Simulation summary

AsInTeZn [No. 160]
functional: DFT-HSE06
computed minimum direct energy gap: 1.02 eV
computed E_gap with SO coupling: 0.81 eV

Cu2ZrSe3 [C2/m]
functional: DFT-HSE06
computed minimum direct energy gap: 1.42 eV
computed E_gap with SO coupling: 1.14 eV
mass density: 5.87 g/cc
formation energy with respect to competing phases: -29 meV/atom

PbZrO4 [I41/a]
functional: DFT-HSE06
computed minimum direct energy gap: 3.03 eV
computed E_gap with SO coupling: 3.05 eV

C2K2O4 [No. 55]
functional: DFT-HSE06
computed minimum direct energy gap: 4.38 eV

AsMg2N3 [No. 36]
functional: DFT-HSE06
computed minimum direct energy gap: 4.22 eV
computed E_gap with SO coupling: 4.10 eV

Ca3O6W [No. 14]
functional: HSEsol
computed minimum direct energy gap: 4.96 eV
mass density: 5.30 g/cc
formation energy with respect to competing phases: 14 meV/atom

BSSe2Tl3 [No. 11]
functional: DFT-HSE06
computed minimum direct energy gap: 1.52 eV
computed E_gap with SO coupling: 1.09 eV

Tl2CdSnTe4 [I-42m]
functional: DFT-HSE06
computed minimum direct energy gap: 1.10 eV